| crystal | symmetry | system | method | remark | result |
|---|---|---|---|---|---|
| Ir | Fm-3m, #225 | Y diffusion by exchange with a vacancy, substitutional on the Ir site, paired with V_Ir | r2SCAN meta-GGA | this method missed its lab check on differences between solutes | activation energy of diffusion with equilibrium vacancies 3.69 eV; Q at fixed vacancy concentration 2.03 eV |
| W2C | P-31m | Fe migration by the interstitial mechanism | PBEsol on r²SCAN geometries | not checked against measurements | migration barrier within the (001) plane 1.84 eV; migration barrier in all three dimensions 1.85 eV; solution energy at the highest saddle point, relative to bulk Fe 4.76 eV |
| tetragonal SrTiO3 | I4/mcm, #140 | V_Ti defect, total magnetic moment 0 μB for q = 0 and 1 μB for q = -1, metastable configuration at q = 0 | HISS | a lower electronic state was found; one charge is never the lowest (negative U); depends on the cell's size; may include a distortion of the host itself; such values missed their lab check | photoluminescence linewidth at 0 K for recombination of a conduction-band electron with the defect in charge state 0 0.55 eV |
| 4H-SiC | P63mc | Si on C's site next to vanadium (V, which isn't a vacancy) on Si's site, in its lowest form at each charge | DD-r²SCAN | not checked against measurements | defect relaxation volume for q = 0 16.8 Å^3; strain derivative of the formation energy in charge state 0 under tensile biaxial strain in the (001) plane -574 meV/%; minimum ∂E_form/∂ε over orientations, uniaxial tension along [100] with lateral relaxation, charge state 0 -230 meV/%; rate of change of the formation energy with uniaxial-stress tensile strain along [100], q = 0, highest value over orientations -227 meV/% |
| the reaction HfBr4(g) + 2 Si2H6(g) → HfSi2(s) + 2 SiBr2(g) + 6 H2(g) | - | - | rev-vdW-DF2 | this method missed its lab check, putting depositions too far uphill | reaction energy without zero-point or thermal corrections 2.73 eV; reaction free energy at 200 °C with each gas at 1 bar -0.23 eV; reaction free energy at 300 °C with each gas at 1 bar -0.78 eV; reaction free energy at 400 °C with each gas at 1 bar -1.34 eV |
| free-standing HfO2 slab (parent phase: monoclinic P21/c, orientation: (-111), cation layers: 6) | - | Al-doped in the first subsurface cation layer, 2 Al on Hf sites and 1 oxygen vacancy per 44 Å², unpassivated | r²SCAN+rVV10 | not checked against measurements; includes a move of the O vacancy to the surface | layer-resolved mean bond-vector change on doping, cation layer 1 from the dopant side 0.92 Å; layer-resolved mean bond-vector change on doping, cation layer 2 from the dopant side 0.59 Å; layer-resolved mean bond-vector change on doping, cation layer 3 from the dopant side 0.22 Å; layer-resolved mean bond-vector change on doping, cation layer 4 from the dopant side 0.11 Å; layer-resolved mean bond-vector change on doping, cation layer 5 from the dopant side 0.06 Å; layer-resolved mean bond-vector change on doping, cation layer 6 from the dopant side 0.04 Å |
| polar orthorhombic HfO2 | Pca21, #29 | C_O–Ti_Hf, S = 1/2 center of charge +1 and roughly C1 symmetry, on the O site coordinated by 3 Hf at 2.10 Å on average | r²SCAN on HSE06 geometries | this charge is never the stable one; the electron may be partly the host's own | total carbon spin population 0.62 electrons; total hafnium spin population 0.03 electrons; total oxygen spin population 0.22 electrons; total titanium spin population 0.13 electrons |
| clean (10-10)-oriented GaN surface | - | surface Ga atom (bonded to H and 3 N; 0.1 Å above the adsorbate-free surface's top heavy atom; one of 2 alike) beside reacted Si2H6 (split into H4Si2 (on N) and 2 × H (on Ga)), surface concentration Γ = 1.01 nm⁻² | HSE06 ΔSCF on r²SCAN+rVV10 geometries | its lab check passed, but had no case like this; its calibration, in a metal, may not carry over; other products may be lower | EB(Ga 2p3/2) (adsorbate-free surface E_vac = 0, calibrated to one experimental line) 1121.85 eV |